crystal, symmetry, case, theory, remark, result
Ge2Si, "P3m1, #156", "substitutional Sb on the Si site (site 3 of 4), 1 of 12 replaced", DFT-PBE, doubtful: it includes the strain energy of another functional's geometry, substitution energy 0.83 eV
TaNbP2, Imm2, "neutral Ta vacancy, 36-atom cell, from the pure elements", DFT-PBE, doubtful, defect formation energy 4.30 eV
ZrSi2, "Fddd, #70", -, rev-vdW-DF2, -, density of states within about 0.2 eV of the Fermi energy 0.345 states/eV per atom
SnGeO4, "P-421m, #113", "(100) slab, 4.6 Å slab", PBE+D3(BJ), -, computed E_gap 2.50 eV
MnPd2Li, Fm-3m, "Sn substituting for Li, 1 in 8", DFT-PBEsol, doubtful, net magnetic moment of the simulation cell (spin only) 35.29 μ_B
MgSnGeSiN4, "P1, #1", -, SevenNet-0 (machine-learned potential), -, ΔHf -0.45 eV/atom
NbSi2, "P3212, #153", "neutral Si monovacancy, Nb-rich case, periodic cell with 27 atoms", DFT-r2SCAN, -, defect formation energy 1.74 eV
ZrN, "P63/mmc, #194", "neutral Zr monovacancy, supercell size: 36 atoms", DFT-PBE, -, average outward displacement of the defect's nearest neighbors 0.110 Å; maximum change in position of a host atom 0.112 Å